Q: What does DFT (PBEsol) give for randomly placed V vacancies in VSi2 (P6222) (3.2 per 100 lattice sites, or 10% of the V sites)?
A: The typical V–V nearest-neighbor distance is 3.07 Å, the typical d_NN(V→Si) is 2.47 Å and the typical Si–Si nearest-neighbor distance is 2.46 Å.